First-principles data

- SiON wet-etch step in which HF cleaves the Si-O bond of the model cluster Si(NH2)3-OSiH3 in water, 3 additional explicit water molecules, 1 M etchant, associative pathway, not the lowest path found: r²SCAN-D4/SMD//B3LYP-D4 (remark: this method missed its lab check) Gibbs energy barrier at 25 °C (largest rise from the reactants or any minimum reached first) 80.1 kJ/mol
- wurtzite GaN with Zn on 8.33% of the cation sites and Hf on 8.33% of the cation sites, stress-free, one quasi-random Ga40Zn4Hf4N48 cell, uniform polarization reversal through the layered hexagonal structure: DFT-r2SCAN (remark: the same calculation in r2SCAN+rVV10 missed its lab check; real films switch at far lower fields) intrinsic coercive field from the path's steepest slope (forward) 30.9 MV/cm, intrinsic coercive field from the path's steepest slope (backward) 29.8 MV/cm
- H2O bound to hydroxylated monoclinic HfO2(001), areal density of bridging OH 7.6/nm², undissociated, 0.95 molecules/nm²: RPBE-D3//r²SCAN+rVV10 (remark: not checked against measurements) adsorption energy (negative if bound) -0.73 eV
- otherwise H-covered Si(001)-2×1 with rebonded SB steps, reaction SiH3Cl(g) → SiH2Cl* + H* (dissociative adsorption) at two neighbouring rebonded atoms at a step's foot (bare Si and bare Si), 4.73 nm² cell: RPBE//r²SCAN+rVV10 (remark: r2SCAN+rVV10 missed its lab check on barriers; a barrierless path may exist) activation barrier (from the adsorbed state) -0.06 eV, transition-state energy (relative to the separated reactants) 0.04 eV, reverse barrier 2.06 eV, overall barrier (largest rise from any state to a later one) 0.10 eV
- an isolated pair of neutral Ga and Tc atoms, lowest electronic state found, head-on collision, by centre-of-mass energy: scalar-relativistic ωB97M-V (remark: not checked against measurements) distance of closest approach (at 1 eV) 1.878 Å, distance of closest approach (at 3 eV) 1.771 Å, distance of closest approach (at 10 eV) 1.576 Å, distance of closest approach (at 30 eV) 1.351 Å, distance of closest approach (at 100 eV) 1.078 Å, distance of closest approach (at 300 eV) 0.837 Å
- AlH(CH3)2F(ads) → Al(CH3)2F(ads) + H(ads) on IrAl(110) with mixed Al/Ir termination: harmonic transition-state theory on optB88-vdW//rev-vdW-DF2 (remark: the same calculation in rev-vdW-DF2 missed its lab check on barriers) log10 of the backward rate constant in s⁻¹ (300 °C, per site at unit coverages) 10.7
- Ti(NH2)Br2(ads) → Ti(NH2)Br(ads) + Br(ads) on TiN(100) with mixed N/Ti termination: rev-vdW-DF2 Ti-Br distance in the transition state (breaking bond) 3.65 Å, magnitude of the transition state's imaginary frequency (rigid slab) 35 cm-1, net Bader charge on the adsorbate in the transition state -0.57 e, zero-point correction to the forward barrier -0.01 eV
- SiO2/Si(001) stack (structure 4), O dangling bond (backed by one Si) (charge -1; 3.1 Å into the amorphous SiO2 from the interface; nearest its centre are O at 0.0 Å, Si at 1.6 Å and Si at 1.8 Å) in a stack: PBEsol on HSE06 geometries (remark: atoms' shifts narrowly missed their lab check; one small model of the interface) initial-state O 1s binding-energy shift caused by the defect (one atom 2.6 Å from the defect's centre, the higher in value of 2 sorts there) -0.76 eV, initial-state O 1s binding-energy shift caused by the defect (mean over 2 atoms 2.7 Å from the defect's centre) -0.60 eV, initial-state O 1s binding-energy shift caused by the defect (one atom 3.2 Å from the defect's centre) -0.59 eV, initial-state Si 2p binding-energy shift caused by the defect (one atom 3.3 Å from the defect's centre) -0.78 eV, initial-state Si 2p binding-energy shift caused by the defect (one atom 3.5 Å from the defect's centre) -1.04 eV, initial-state O 1s binding-energy shift caused by the defect (one atom 3.5 Å from the defect's centre) -1.99 eV
- orthorhombic Cu2GeSe3 (Imm2), r2SCAN structure, axes a < c < b: DFT-r2SCAN (remark: it has a gap, or nearly one, in some functional, so may be no metal) ballistic conductance per area (across the (001) plane) 0.0521 ×10¹⁵ S/m², ballistic conductance per area (across the (100) plane) 0.0909 ×10¹⁵ S/m², ballistic conductance per area (across the (010) plane) 0.0314 ×10¹⁵ S/m², ballistic conductance per area (across the (110) plane) 0.0873 ×10¹⁵ S/m², ballistic conductance per area (across the (101) plane) 0.0813 ×10¹⁵ S/m², ballistic conductance per area (across the (011) plane) 0.0497 ×10¹⁵ S/m²
- SiMe3(OH) adsorbed on hydroxylated anatase TiO2(001), with 4.7 terminal OH per nm², undissociated, 0.78 molecules/nm²: HSE06-D3//r²SCAN+rVV10 (remark: not checked against measurements; the real surface's reconstruction is left out) adsorption energy (negative if bound) -1.07 eV
- clean Ru(0001), tricarbonyl(trimethylenemethane)ruthenium adsorbed on a full inhibitor layer of N,N-dimethylaniline (bound by PhNMe2 → C8H10N* + ½ H2; 1.9 per nm²), 1.57 nm² supercell: optB88-vdW//r²SCAN+rVV10 (remark: not checked against measurements) molecular adsorption energy (negative if bound) -0.68 eV
- COS adsorbed on hydroxylated monoclinic ZrO2(-111), with 4.5 bridging OH per nm², coverage 0.75 per nm², intact: r²SCAN+rVV10 (remark: a bond of the surface opens) deformation energy of the surface 1.34 eV, deformation energy of the adsorbate 2.04 eV, interaction energy of the deformed adsorbate and surface -4.54 eV, nonlocal dispersion term of the adsorption energy -0.28 eV, zero-point energy change on adsorption 0.06 eV, highest harmonic wavenumber of the adsorbate 1574 cm-1
- RP Ca3Ti2O7, (001) film at +2% biaxial strain, space group Cmc21, the ideal Ruddlesden-Popper cell's axes a ≤ b, single domain at 0 K and fixed strain: r²SCAN+rVV10 with PBEsol's Born charges and ε∞ (remark: this method missed its lab check; the cell is polar, so this may be a frozen ferroelectric's response) mean static permittivity 51.4, static permittivity normal to the film 22.7, static permittivity along a 65.8, static permittivity along b 65.8, static permittivity along c 22.7
- gas-phase dissociative electron attachment e⁻ + LaCl2(SMe) → LaCl(SMe) + Cl⁻: ωB97M-V//ωB97X-D3(BJ) (remark: not checked against measurements) thermochemical threshold energy at 0 K 1.88 eV
- TaN(100) (cubic, clean, distorted), surface Ta atom (bonded to 5 N, and to I of the adsorbate; 0.6 Å below the adsorbate-free surface's top heavy atom; one of 2 alike) beside reacted SiH2I2 (split into H2ISi (on Ta) and I (on Ta)), adsorbed at a surface density of 0.65 × 10¹⁴ per cm²: RPBE ΔSCF on r²SCAN+rVV10 geometries (remark: its lab check passed, but had no case like this; the thin slab distorts; the surface is metastable, as it has a lower form; the slab is probably too thin, so it may be 0.4 eV off; other products may be lower) core-level Ta 4f7/2 binding-energy shift (relative to the substrate's own line) -0.17 eV
- antipolar orthorhombic (Pbca) HfO2 with Se on 6.25% of the anion sites, stress-free, Hf32O60Se4 cell: r²SCAN+rVV10 (remark: not checked against measurements) energy relative to the polar Pca21 phase -19.4 meV per formula unit